formula & space group & functional & remark & energy of mixing from Cu2InAlS3Se and Cu2InAlS3Te in the P1 structure [meV/atom] \\
\hline
Cu4In2Al2S6TeSe & P1 & rVV10 & doubtful: it includes the strain energy of another functional's geometry & 3.168 \\